Simulation summary

clean NiSi(010) (Pnma setting, b the shortest axis), surface Ni atom (bonded to H and 4 Si; 0.1 Å above the adsorbate-free surface's top heavy atom) beside intact adsorbed SiH3Cl, areal coverage of 0.89 per square nanometer by RPBE ΔSCF on r2SCAN+rVV10 geometries (remark: its lab check passed, but had no case like this; the thin slab distorts; the surface is metastable, as it has a lower form; partly dissociated, with a bond stretched by over 18%; at best metastable, as a reacted form is lower) -> Ni 2p3/2 binding energy shift relative to the substrate peak -0.80 eV